Simulation summary

a-Si40N40O20 (at.%), H_N, mean across sites by HSE06 hybrid DFT (remark: this method failed its lab check in oxides; a learned potential made the glass) → effective correlation energy U for charge state +1 -0.09 eV, effective correlation energy U for charge state 0 2.88 eV
amorphous Hf2Si2O5N2, interstitial C, mean over sites by HSE06 hybrid DFT (remark: this method failed its lab check in oxides; a learned potential made the glass) → effective correlation energy U for charge state +2 2.16 eV, effective correlation energy U for charge state +1 -0.36 eV, effective correlation energy U for charge state 0 0.70 eV, effective correlation energy U for charge state -1 -0.18 eV, effective correlation energy U for charge state -2 1.73 eV
amorphous LaAlO3, electrons trapped by the film itself, mean over sites by HSE06 hybrid DFT (remark: this method failed its lab check; a learned potential made the glass) → effective correlation energy U for charge state -1 0.28 eV